First-principles data

MgSi20As24 (C2/m) / r²SCAN+rVV10 / V/N 22.5 Å³ per atom
6H-rubidium zinc fluoride / r2SCAN meta-GGA / shear modulus μ 31 GPa / elastic modulus 81 GPa